At the DD-RSH-CAM level, C at the P position (C_P) in zinc-blende gallium phosphide shows a d_NN(C–Ga) at q = -1 of 2.04 Å and a Δr(C) from the lattice site, q = -1 of 0.01 Å.
According to DD-PBE0 on HSE06 geometries, antisite Zn on the Ga sublattice (Zn_Ga) in IGZO (P2/m) (Ga and Zn ordered in rows, charge 0, spin 1/2, about Cs symmetry, nucleus: Zn with 5 O at 1.96 to 2.17 Å, 2.07 Å from the atom with the most spin, mean of 2 alike) (remark: the isotropic part lacks core polarization) has a ⁶⁷Zn isotropic hyperfine interaction A_iso of -11.2 MHz and a Zn-67 anisotropic HFCC A_dip (A∥ = A_iso + 2A_dip) of -0.58 MHz.
According to r²SCAN+rVV10//rev-vdW-DF2, OCHCHCO adsorbed on the Co (0001) facet (remark: the same calculation in rev-vdW-DF2 missed its lab check on binding energies) has a free energy of adsorption with harmonic vibrational contributions at 200 °C and 10 Pa of -0.93 eV, a free energy of adsorption with harmonic vibrational contributions at 300 °C and 10 Pa of -0.63 eV and a free energy of adsorption with harmonic vibrational contributions at 400 °C and 10 Pa of -0.34 eV.
At the RPBE level, F at the Σ5 (310)[001] symmetric tilt grain boundary in fcc Cu (1.24 solute atoms per nm²) (remark: the same calculation in r2SCAN missed its lab check) shows an E_seg at the most stable site (reference: most stable site in bulk Cu, negative = bound) of -0.94 eV.
At the scalar-relativistic Hartree-Fock level, an isolated neutral Sn–Au atom pair (zero of energy at infinitely separated atoms, lowest electronic state obtained) (remark: not checked against measurements) shows a two-body interaction energy at 1.5 Å separation of 38.20 eV, a two-body interaction energy at 1.6 Å separation of 24.52 eV, a two-body interaction energy at 1.8 Å separation of 9.468 eV, a two-body interaction energy at 2 Å separation of 2.966 eV, a two-body interaction energy at 2.2 Å separation of 0.260 eV and a two-body interaction energy at 2.4 Å separation of -0.757 eV.
At the PBE0-D3(BJ)//ωB97X-D3(BJ) level, the gas-phase electron-impact dissociative ionization e + MgI2 → MgI⁺ + I + 2e (remark: not checked against measurements) shows a thermodynamic threshold energy at 0 K of 10.83 eV.
At the r²SCAN+rVV10 level, TiCl4 adsorbed on hydroxylated monoclinic HfO2(-111) with 2.3 × 10¹⁴ terminal and 2.3 × 10¹⁴ bridging OH per cm² (non-dissociative adsorption, θ = 0.76 nm⁻²) (remark: a bond of the surface opens) shows an E_def,surf of 2.33 eV, an adsorbate strain energy (distortion/interaction analysis) of 2.65 eV, an interaction energy of the deformed adsorbate and surface of -7.43 eV, an E_c^nl contribution to E_ads of -0.60 eV, a change in vibrational zero-point energy (ZPE) due to adsorption of 0.03 eV and a maximum adsorbate vibrational wavenumber (harmonic approximation) of 800 cm-1.
At the PBEsol + dilute-defect thermodynamics level, AlCu (C2/m) (Cu-rich by 0.2 at.%, β = 125°) (remark: the same calculation in r2SCAN missed its lab check on diffusion in compounds) shows an effective activation energy for Al vacancy-mediated diffusion along the a axis at 300 °C (formation + migration) of 1.72 eV, an effective activation energy for Cu vacancy-mediated diffusion along the a axis at 300 °C (formation + migration) of 1.92 eV, an effective diffusion activation energy E_a at 300 °C, Al self-interstitial mechanism, a direction, sum of formation and migration energies of 2.26 eV and an effective diffusion activation energy E_a at 300 °C, Cu self-interstitial mechanism, a direction, sum of formation and migration energies of 1.90 eV.
At the LDA level, antipolar o-HfO2 (Pbca) with 6.25% Co cation substitution compensated by 3.12% vacancies on the O sublattice (zero external stress, random alloy modelled by one Hf30Co2O62 SQS) (remark: not checked against measurements) shows a relative energy with respect to the ferroelectric Pca2_1 phase of -16.1 meV per formula unit.
According to scalar-relativistic r²SCAN, an isolated pair of neutral B and Sn atoms (lowest electronic state found, positive if the Sn end is positive) has a dipole moment with the atoms 1.5 Å apart of 0.95 D, a dipole moment with the atoms 1.6 Å apart of 0.93 D, a dipole moment with the atoms 1.8 Å apart of 0.79 D and a dipole moment with the atoms 2 Å apart of 1.06 D.
At the scalar-relativistic ωB97M-V level, an isolated neutral Ne–Sn atom pair (b = 0 trajectory on the lowest electronic state found, as a function of relative translational energy) (remark: not checked against measurements) shows an apsis of the collision at 1000 eV of 0.498 Å and an apsis of the collision at 3000 eV of 0.3283 Å.
At the rev-vdW-DF2 level, the reaction Mo(CH2CHCH2)(CO)* → Mo(CH2CHCH2)* + CO* on Mo(111) (remark: this method missed its lab check; the saddle has no imaginary mode on a rigid slab) shows a forward activation barrier from the adsorbed reactant of 0.06 eV.
At the HSE06 ΔSCF level, an N atom (bonded to 3 Si at 1.80 to 1.88 Å; 1.0 Å into the amorphous Si3N4 from the interface) in a stack of (111)Si/Si3N4 structure (remark: atoms' shifts narrowly missed their lab check; one small model of the interface) shows a N 1s XPS peak shift towards higher binding energy from the average position inside the amorphous Si3N4 of 0.03 eV.
At the PBE0-D3(BJ)//ωB97X-D3(BJ) level, the gas-phase DEA reaction MoOF + e⁻ → MoF + O⁻ (remark: not checked against measurements) shows a thermodynamic threshold energy at 0 K of 4.86 eV.
At the r²SCAN level, polar Pca2₁ ZrO2 containing Fe on 6.25% of cation sites together with compensating O-site vacancies on 1.56% of O sites (zero stress, single Zr30Fe2O63 SQS, lowest-energy unconstrained switching path found, 32 f.u. reversed) (remark: not checked against measurements) shows a polarisation switching barrier of 26.9 meV per formula unit.
At the harmonic transition-state theory on rev-vdW-DF2 level, CH3C(CH2)(CH3)N* → CH3C(CH)(CH3)N* + H* on the Si-terminated (10-11) surface of hexagonal MoSi2 (remark: this method missed its lab check on barriers) shows a base-10 logarithm of the forward reaction rate constant in s⁻¹ at 200 °C of 3.4, a base-10 logarithm of the forward reaction rate constant in s⁻¹ at 300 °C of 5.1, a base-10 logarithm of the forward reaction rate constant in s⁻¹ at 400 °C of 6.3 and a log10 k_b (s⁻¹ per site, unit coverages) at 300 °C of 2.1.